Calculated properties

CuAlGaS3Br [Cm]
functional: PBEsol
remark: doubtful
static relative permittivity: 8.4

TaNiCu2 [P4mm]
functional: PBEsol
mean density of states in a window of roughly ±0.2 eV centred on EF: 0.525 states/eV per atom
Fermi velocity averaged over the Fermi surface: 4.490 10⁵ m/s
GH: 55.32 GPa
E_VRH: 151.5 GPa
c11: 231.7 GPa
c12: 173.2 GPa

KCl2 [I4/mmm]
functional: HSE06
crystal density: 1.719 g/cm^3
average distance from each atom to its closest neighbor: 2.703 angstrom
unit-cell parameter a: 4.417 angstrom
c: 21.78 angstrom
K-site bond length averaged over the 5 nearest neighbours: 3.139 angstrom

KNaAu2Te2 [Amm2], cell parameters taken from KNaAu2Se2
functional: r2SCAN
one-third of the trace of the high-frequency dielectric tensor: 6.632
directionally averaged long-wavelength refractive index: 2.575

Ba2CaZn3O3S3 [R3], biaxially strained by -1.5% in the (0001) plane
functional: HSE06
calculated Eg (direct): 3.793 eV

La3Au3Bi2SbH3 [R3]
functional: r2SCAN
cell volume per atom: 21.8 Å^3/atom

Mg4ZnSe5 [R3m], at 6 GPa
functional: HISS
calculated electronic band gap: 3.88 eV

CaSi2 [P6/mmm], cell parameters taken from BaSi2
functional: HSE06
remark: doubtful
Fermi velocity averaged over the Fermi surface: 8.080 10⁵ m/s

Hf2W3CN4 [P3m1]
functional: PBEsol
minimum optical phonon frequency ω_min at the Γ point (imaginary modes negative): 73.17 cm^-1
basal-plane ρe-ph at 300 K: 30.62 micro-ohm cm
e-ph resistivity at 300 K (I ∥ c): 232.4 micro-ohm cm
electron-phonon mass enhancement parameter λ: 0.437
average distance an electron travels between collisions at 300 K: 4.543 nm

SnB2O3H2 [P31m], cell parameters taken from SnB2O3F2
functional: rVV10
remark: without LO-TO splitting
maximum zone-center phonon frequency (no LO-TO splitting): 2254 cm^-1

SnCd4S2Te3 [R3m]
functional: LDA
remark: doubtful: the gap is so narrow that the bands may be inverted
orientationally averaged effective hole mass (harmonic average): 0.203 mₑ

In2S [Cmcm], biaxially strained by -1.5% in the (001) plane
functional: HSE06
remark: without LO-TO splitting
maximum zone-center phonon frequency (no LO-TO splitting): 167 cm^-1